Simulation summary

AlN (aluminum nitride), vacancy-gallium pair (V_Al–Ga_Al), charge 0, spin 3/2, about Cs symmetry, nucleus: N with 3 Al at 1.86 to 1.88 Å, with the most spin, mean of 2 alike by HSE06 -> principal ¹⁴N hyperfine value (smallest in size) -0.22 MHz, principal ¹⁴N hyperfine value (middle in size) -0.23 MHz, principal ¹⁴N hyperfine value (largest in size) 32.1 MHz, core-polarization part of the isotropic ¹⁴N hyperfine coupling -10.8 MHz